O6 Si2 Sn1 in C2, neutral O vacancy defect (Vac_O) (site 3 of 3), 36-atom cell by PBE -> computed widest gap near the Fermi level 3.237 eV, computed gap between filled and empty levels 3.237 eV
In1 N2 Sc1 in R-3m, (10-10) slab, 3.8 Å film by PBEsol -> surface energy 1.77 J/m2
Mo1 O6 W1 in Pmc2_1, 2D sheet, 3 layers by RPBE (remark: doubtful) -> electron affinity 8.43 eV
Br8 Cd1 Li3 Na3 in C2/m by PBEsol -> density 3.778 g/cm³, mean distance to the nearest neighbour 2.797 Å, lattice constant a 11.39 Å, lattice constant b 11.40 Å, lattice constant c 7.976 Å, β of the conventional cell 134.4 °